Task: estimate the r2SCAN molecular dynamics result for the recoil ejection of MoCl2 from the surface of Cl-substituted monolayer MoS2 (2.9 Cl per nm² on S sites) (outward-normal kick to the whole MoCl2 group incl. shared ligands, 4 Mo-S and 4 Cl-Mo bonds to the surface, Mo 1.90 Å below the highest atom, 1.40 nm² cell, 0 K, one trajectory, 13.12 eV recoil).
Answer: restoring force on the MoCl2 group at t = 159.54 fs 0.96 eV/Å, restoring force on the MoCl2 group at t = 199.58 fs 0.61 eV/Å, restoring force on the MoCl2 group at t = 242.05 fs 0.44 eV/Å and restoring force on the MoCl2 group at t = 297.26 fs 0.29 eV/Å